First-principles data

When the (10-10) surface of hexagonal AlTa2TiC2 in P6_3/mmc is calculated with r²SCAN, the work function is 4.12 eV.
When the (31-1) surface of monoclinic Ta2Sc2C3 in C2/m is calculated with r²SCAN, the work function is 3.73 eV.
We ran r²SCAN on the (001) surface of tetragonal MnPrGe in P4/nmm and found that its work function is 2.50 eV.
When the (10-17) surface of rhombohedral Ni6ScGe4 in R-3m is calculated with r²SCAN, the work function is 4.44 eV.
We ran r²SCAN on the (211) surface of cubic GaCo4Mn3 in Im-3m and found that its work function is 3.71 eV.
We ran r²SCAN on the (041) surface of orthorhombic IrNi2Nb in Cmcm (non-spin-polarized) and found that its work function is 4.84 eV.
When the (210) surface of tetragonal Y3Ge2 in P4/mbm is calculated with r²SCAN, the work function is 2.71 eV.
When the (10-12) surface of hexagonal Fe3Mo2Si in P6_3/mmc is calculated with r²SCAN, the work function is 4.09 eV.
When the (20-21) surface of D019 PtCo3 is calculated with r²SCAN, the work function is 4.85 eV.
We ran r²SCAN on the (011) surface of orthorhombic PdHf3N in Cmcm and found that its work function is 3.73 eV.
When the (10-14) surface of rhombohedral BiLa2Te in R-3m is calculated with r2SCAN+rVV10, the work function is 3.03 eV.
We ran r²SCAN on the (110) surface of CaRh2Sn in Fm-3m and found that its work function is 3.52 eV.
When the (211) surface of orthorhombic WVHf in Imma is calculated with r²SCAN, the work function is 3.90 eV.
When the (110) surface of cubic PbPd6Li in Fm-3m is calculated with r²SCAN, the work function is 4.40 eV.
When the (110) surface of tetragonal Ga3ZnCa in I4mm is calculated with r²SCAN, the work function is 3.80 eV.
We ran r²SCAN on the (101) surface of tetragonal NbLaN2 in P4/nmm and found that its work function is 2.49 eV.
We ran r²SCAN on the (103) surface of orthorhombic Ru2Ta in Pnma and found that its work function is 4.26 eV.
When the (301) surface of Ni5Ir4 in I4/mmm is calculated with r²SCAN, the work function is 5.26 eV.
We ran r²SCAN on the (100) surface of tetragonal Au5Cu4 in I4/mmm and found that its work function is 4.87 eV.
When the (010) surface of Y5Co2Te2 in Cmcm is calculated with r²SCAN, the work function is 2.64 eV.
We ran r²SCAN on the (11-22) surface of hexagonal Ti2Hf3Ge3 in P6_3/mcm and found that its work function is 3.89 eV.
When the (121) surface of Sr3Au4Al4 in Immm is calculated with r²SCAN, the work function is 3.17 eV.
We ran r²SCAN on the (0001) surface of hexagonal Re2N in P6_3/mmc and found that its work function is 5.79 eV.
We ran r2SCAN+rVV10 on the (100) surface of orthorhombic CuSbS3 in Pnma and found that its work function is 3.38 eV.